## YAl2N3 (100) (P2_1/m), 5.6 Å film
PBEsol results
work function: 3.0 eV

## SrSi, (100) film, about 9 Å thick, with Ca for the outermost Sr
PBE results
work function: 3.5 eV

## RhO2 (rhodium(IV) oxide) (P4_2/mnm), (001) face, 7.7 Å film
r2SCAN results
work function: 5.5 eV

## Pt3S2Se4 (010) (Cm), 7.4 Å film
LDA results
work function: 5.3 eV